DFT results

Formula	Space group	System	Method	Remark	⁵³Cr isotropic hyperfine parameter a [MHz]	b(⁵³Cr) (hyperfine convention A∥ = a_iso + 2b) [MHz]
anatase TiO2	I41/amd	Cr on Ti's site, charge 0, spin 1, about C2v symmetry, nucleus: Cr with 6 O at 1.77 to 2.06 Å, part of the defect and with the most spin	PBEsol on HSE06 geometries	transition-metal guests' couplings missed their lab check; the orbital term is left out, and may be large	26.9	-12.0